Computed values

We ran transition-state theory on HSE06-D3(BJ)//r2SCAN+rVV10 on the reaction [C8H18O3P]* + Mo(CO)6 → [C8H18O3P]Mo(CO)5* + CO at a full inhibitor layer of octylphosphonic acid (bound by OctPO3H2 + OH* → PC8H18O3* + H2O; 4.1 per nm²), less one molecule per cell, on amorphous SiO<sub>2</sub> with 4.1 OH per 100 Å² of surface (1.45 nm² cell, gas at 10 Pa) (remark: not checked against measurements; an unconfirmed saddle; one patch of a glass that a learned potential made; the reference layer relaxed to a lower form; the slab has a lower form; with estimated vibrations) and found that its Arrhenius E<sub>a</sub> of the reaction from the adsorbed state at 250 °C is 2.05 eV, its log10 of the rate constant from the adsorbed state in s⁻¹ at 250 °C is -7.7, its log10(k<sub>rev</sub>/s⁻¹) at 250 °C is 8.4 and its lg of the reactive collision probability at the surface at 250 °C is -20.2. When the reaction O-H* + Hf(NMe2)4 → O-Hf(NMe2)3* + HNMe2 (Hf(NMe2)4 = tetrakis(dimethylamido)hafnium) at a full inhibitor layer of bis(dimethylamino)dimethylsilane (bound by SiMe2(NMe2)2 + H* → SiC4H12N* + C2H7N; 1.7 per nm²) on amorphous HfO2 with 6.7 OH per nm² (1.19 nm² cell, gas at 10 Pa) is calculated with transition-state theory on rev-vdW-DF2//r2SCAN+rVV10 (remark: not checked against measurements; from a constrained structure, not a true saddle; includes a rearrangement of the surface; one patch of a glass that a learned potential made; the top may be a constrained point on the way into the layer; with estimated vibrations), the Arrhenius E<sub>a</sub> of the reaction from the adsorbed state at 250 °C is 1.20 eV, the log10 of the rate constant from the adsorbed state in s⁻¹ at 250 °C is -3.3, the log10(k<sub>rev</sub>/s⁻¹) at 250 °C is 3.5 and the lg of the reactive collision probability at the surface at 250 °C is -16.3. When the reaction CoCp2 → C10H9Co* + H* (by C-H scission; CoCp2 = bis(cyclopentadienyl)cobalt) at a full inhibitor layer of aniline (bound by aniline → C6H6N* + ½ H2; 1.9 per nm²), less one molecule per cell, on bare ruthenium(0001) (1.57 nm² cell, gas at 10 Pa) is calculated with transition-state theory on rev-vdW-DF2//r2SCAN+rVV10 (remark: not checked against measurements; with estimated vibrations), the Arrhenius E<sub>a</sub> of the reaction from the adsorbed state at 250 °C is 0.23 eV, the log10 of the rate constant from the adsorbed state in s⁻¹ at 250 °C is 10.9, the log10(k<sub>rev</sub>/s⁻¹) at 250 °C is 5.3 and the lg of the reactive collision probability at the surface at 250 °C is 0.0. We ran transition-state theory on rev-vdW-DF2//r2SCAN+rVV10 on the reaction [C2H4S2]H* + Ru(EtCp)2 → [C2H4S2]Ru(EtCp)* + EtCpH (Ru(EtCp)2 = bis(ethylcyclopentadienyl)ruthenium) at a full inhibitor layer of 1,2-ethanedithiol (bound by ethanedithiol → C2H5S2* + ½ H2; 3.4 per nm²) on bare TiN(100) slab (1.78 nm² cell, gas at 10 Pa) (remark: not checked against measurements; an unconfirmed saddle; other bonds change too; the reference layer relaxed to a lower form; with estimated vibrations) and found that its Arrhenius E<sub>a</sub> of the reaction from the adsorbed state at 250 °C is 2.32 eV, its log10 of the rate constant from the adsorbed state in s⁻¹ at 250 °C is -8.9, its log10(k<sub>rev</sub>/s⁻¹) at 250 °C is 2.0 and its lg of the reactive collision probability at the surface at 250 °C is -20.6. We ran transition-state theory on optB88-vdW//r2SCAN+rVV10 on the reaction AlHMe2 → AlMe2* + H* (AlHMe2 = hydridodimethylaluminium) at a full inhibitor layer of butanethiol (bound by BuSH → C4H9S* + ½ H2; 6.1 per nm²), less one molecule per cell, on bare copper(111) (1.48 nm² cell, gas at 10 Pa) (remark: not checked against measurements; with estimated vibrations) and found that its Arrhenius E<sub>a</sub> of the reaction from the adsorbed state at 250 °C is 0.31 eV, its log10 of the rate constant from the adsorbed state in s⁻¹ at 250 °C is 10.2, its log10(k<sub>rev</sub>/s⁻¹) at 250 °C is 10.1 and its lg of the reactive collision probability at the surface at 250 °C is 0.0. We ran transition-state theory on r2SCAN+rVV10 on the reaction CoCp2 → C10H9Co* + H* (by C-H scission; CoCp2 = bis(cyclopentadienyl)cobalt) on bare molybdenum(110) (1.12 nm² cell, gas at 10 Pa) (remark: this method missed its lab check on sticking probabilities; crowded by its periodic images; the adsorbed molecule has a nearly broken bond) and found that its Arrhenius E<sub>a</sub> of the reaction from the adsorbed state at 250 °C is 0.40 eV, its log10 of the first-order pre-exponential factor for reaction of the adsorbed species in s⁻¹ at 250 °C is 13.2 and its log10 of the rate constant from the adsorbed state in s⁻¹ at 250 °C is 9.3. We ran transition-state theory on rev-vdW-DF2//r2SCAN+rVV10 on the reaction Hf(MeCp)2Me2 → C14H19Hf* + H* (by C-H scission; Hf(MeCp)2Me2 = dimethylbis(methylcyclopentadienyl)hafnium) at a full inhibitor layer of bis(dimethylamino)dimethylsilane (bound by SiMe2(NMe2)2 → SiC4H12N* + C2H6N*; 1.3 per nm²), less one molecule per cell, on bare tungsten(110) (1.48 nm² cell, gas at 10 Pa) (remark: not checked against measurements; a higher saddle may lie on the way; with estimated vibrations) and found that its Arrhenius E<sub>a</sub> of the reaction from the adsorbed state at 250 °C is 0.23 eV, its log10 of the rate constant from the adsorbed state in s⁻¹ at 250 °C is 10.9, its log10(k<sub>rev</sub>/s⁻¹) at 250 °C is 3.8 and its lg of the reactive collision probability at the surface at 250 °C is 0.0. When the reaction Si-H* + MoOCl4 → Si-MoOCl3* + HCl on H–Si(110) (every top-layer Si singly H-terminated) (1.25 nm² cell, gas at 10 Pa) is calculated with transition-state theory on r2SCAN+rVV10 (remark: this method missed its lab check on sticking probabilities; a lower path may exist; a spin crossing wasn't calculated; an electron probably moves on adsorption; its electronic state is in doubt), the Arrhenius E<sub>a</sub> of the reaction from the adsorbed state at 250 °C is 1.34 eV, the log10 of the first-order pre-exponential factor for reaction of the adsorbed species in s⁻¹ at 250 °C is 14.8 and the log10 of the rate constant from the adsorbed state in s⁻¹ at 250 °C is 1.8. When the reaction [C2H4S2]H* + Ru(EtCp)2 → [C2H4S2]Ru(EtCp)* + EtCpH (Ru(EtCp)2 = bis(ethylcyclopentadienyl)ruthenium) at a full inhibitor layer of 1,2-ethanedithiol (bound by ethanedithiol + NH2* → C2H5S2* + NH3; 3.4 per nm²) on a-Si<sub>3</sub>N<sub>4</sub> with 4.3 NH<sub>2</sub>/nm² and 4.3 NH/nm² (1.16 nm² cell, gas at 10 Pa) is calculated with transition-state theory on ωB97M-V//r2SCAN+rVV10 (remark: not checked against measurements; crowded by its periodic images; its edge-sharing tetrahedra may be unusually reactive; one patch of a glass that a learned potential made; the reference layer relaxed to a lower form; the slab has a lower form; with estimated vibrations), the Arrhenius E<sub>a</sub> of the reaction from the adsorbed state at 250 °C is 2.09 eV and the log10 of the rate constant from the adsorbed state in s⁻¹ at 250 °C is -6.5.